Calculated properties

1. Sb atom dissolved interstitially in amorphous SiBCN with 8% H content, charge state q = +4, lowest-energy site per supercell, averaged over supercells: r²SCAN (remark: this method missed its lab check; the glass is a bond-switching model; the guest binds to a flaw of the glass in some cells) nearest-neighbor distance of Sb 2.13 Å